Calculated properties

Task: estimate the r2SCAN+U+rVV10 result for trigonal Cl8 Cs3 K1 Mn2 (P-3m1, No. 164).
Answer: valence-band separation Ev1 − Ev2 within the VBM spin channel 0.00 eV

Task: estimate the DFT-r2SCAN result for tetragonal Mn1 Pd5 Zn4 (P4/mmm, No. 123).
Answer: density of states at the Fermi level 0.23 per eV per atom

Task: estimate the DFT-HSE06 result for triclinic Ba2 O8 Se3 (P-1, No. 2).
Answer: calculated Eg^dir 4.79 eV and calculated band gap with SOC 4.71 eV

Task: estimate the DFT-r2SCAN result for orthorhombic Si1 V2 (Pnma, No. 62).
Answer: magnetic moment 0.00 μB per atom

Q: What does DFT-r2SCAN give for cubic Ge1 La6 Zn23 (Fm-3m, No. 225)?
A: The absorption cross section per particle volume (C_abs/V) for a small sphere immersed in water, 400 to 700 nm is 13 μm²/μm³ and the absorption cross section per particle volume (C_abs/V) for a small sphere immersed in water, 700 to 1350 nm is 3.9 μm²/μm³.

Task: estimate the DFT-r2SCAN result for orthorhombic Cu4 Sc3 Si2 Sn2 (Immm, No. 71).
Answer: 3d-projected electron count per Sc site in the occupied bands 2.0, centroid of the occupied Sc 3d PDOS (EF = 0) -2.10 eV, 3d-projected electron count per Cu site in the occupied bands 9.7, centroid of the occupied Cu 3d PDOS (EF = 0) -3.64 eV, 5s-projected electron count per Sn site in the occupied bands 1.4 and centroid of the occupied Sn 5s PDOS (EF = 0) -8.04 eV

Q: What does DFT-HSE06 give for h-boron nitride?
A: The calculated electronic band gap is 5.52 eV.
Experimentally, it has a band gap of 6.4 eV (hexagonal, approximate).

Q: What does r2SCAN+U+rVV10 give for triclinic (NH₄)₂Ni(H₂P₂O₇)₂·2H₂O (P-1, No. 2)?
A: The average net Bader charge per N atom is -1.18 e, the average net Bader charge per H atom is 0.58 e, the average net Bader charge per Ni atom is 1.44 e, the average net Bader charge per P atom is 3.87 e and the average net Bader charge per O atom is -1.49 e.

Task: estimate the r2SCAN+rVV10 result for tetragonal ordered CsI₀.₂Br₀.₈ (I4/mmm, No. 139).
Answer: average volume per atom 49.1 Å^3/atom

Task: estimate the DFT-HSE06 result for rhombohedral Br8 Mn2 Rb3 (R-3m, No. 166).
Answer: max. abs. magnetic moment per Mn atom (within atomic spheres) 4.25 μ_B

Q: What does r2SCAN+rVV10 give for triclinic C₈H₁₆F₄O₂Te (P-1, No. 2)?
A: The average net Bader charge per C atom is 0.22 e, the average net Bader charge per H atom is 0.04 e, the average net Bader charge per O atom is -1.10 e, the average net Bader charge per Te atom is 2.73 e and the average net Bader charge per F atom is -0.72 e.

Task: estimate the r2SCAN+U result for triclinic Ni1 O10 Se2 V2 (P-1, No. 2).
Answer: electron density-of-states effective mass 7.6 m_0, Nc at room temperature 5.3e+20 cm⁻³, energy distance to the next-lowest conduction band with the same spin orientation 0.01 eV, hole effective mass mp* 2.0 m_0, hole density-of-states effective mass 2.3 m_0 and Nv at room temperature 8.5e+19 cm⁻³